YPt2Ge2 (space group P4/nmm), at 9 GPa
functional: r2SCAN
remark: without LO-TO splitting
maximum zone-center phonon frequency (no LO-TO splitting): 287 cm⁻¹

Mg3Au2Zn (space group Cmmm), -3% uniaxial strain along [010], other dimensions held
functional: PBEsol
remark: doubtful: the k-mesh, or the interpolation on it, may be too coarse
DOS within ~0.2 eV of EF: 0.257 states/eV per atom